Computed values

Crystal & Symmetry & Case & Functional & Remark & Result \\
\hline
TaCuAl6 & P4/mmm & neutral Al-on-Ta antisite, 32-atom cell, from the pure elements & r2SCAN & - & E_form 0.81 eV \\
CaWO₄ (010) & P2/c, monoclinic & 11.5-Å-thick slab & HSE12+SOC & - & ionisation energy 8.63 eV \\
In₃Ga₂Te₅ (110) & I4/mmm, tetragonal & 9.1-Å-thick slab & r2SCAN & - & work function 4.68 eV \\
PdGaO2 & P63/mmc & neutral Ga vacancy, 32-atom cell & MS-PBEl & - & density of states within about 0.4 eV of the Fermi energy 0.436 states/eV per atom \\
Fe₈Al₂Si (100) & C2/m, monoclinic & 5.0-Å-thick slab & HISS & - & work function 3.91 eV \\
CoPd2Ni & R3m & - & PET-OMat-S (machine-learned potential) & - & elastic stiffness c44 64.66 GPa; Poisson's ratio (Voigt–Reuss–Hill average) 0.315; vL (polycrystal) 5.088 km/s; speed of sound (shear waves, polycrystal) 2.643 km/s; θD from elastic constants 371.6 K \\
Ir₄Pt₅ & I4/mmm, tetragonal & neutral vacant Pt site (Va_{Pt}) (next to 4 Ir and 8 Pt), supercell size: 27 atoms, chemical potential limit: Ir-rich & MS0 & doubtful: it includes the strain energy of another functional's geometry & E_form 1.36 eV \\
Nb2B3 & Cmcm & (001) surface, 7.8 Å film & PBEsol & - & work function 4.20 eV \\
CsKLi₂Cd₂O₄ & Cm, monoclinic & - & r2SCAN & - & θD from elastic constants 231.6 K \\
La₄YSn₃ (101) & I4/mcm, tetragonal & 11.1-Å-thick slab & HISS & - & theoretical bandgap energy 0.00 eV \\
K₄Ag₂SbBi & Amm2, orthorhombic & - & r2SCAN & - & θD from elastic constants 151.6 K \\
BaAlP₂O₈ & P3̄m1, trigonal & - & r2SCAN & - & density of states within about 0.4 eV of the Fermi energy 0.499 states/eV per atom \\
V2W & P-3m1 & - & LDA & - & theoretical bandgap energy 0.00 eV \\
PdNiCu₂ (101̄0) & R3̄m, rhombohedral & 4.5-Å-thick slab & PBEsol & - & mean nearest-neighbour distance 2.410 Å; slab thickness between the outermost nuclei 4.222 Å; shortest interatomic distance 2.326 Å \\
Mn₃FeB₄ & Pc, monoclinic & - & PBEsol & - & net magnetization 0.82 μ_B/atom \\
Mg₂Cd₂ZnTe₅ & Cm, monoclinic & Se substitutional on Te (Se_{Te}) (site 1 of 5), sublattice concentration 1/15 & LDA & doubtful: it includes the strain energy of another functional's geometry & substitution energy -0.66 eV \\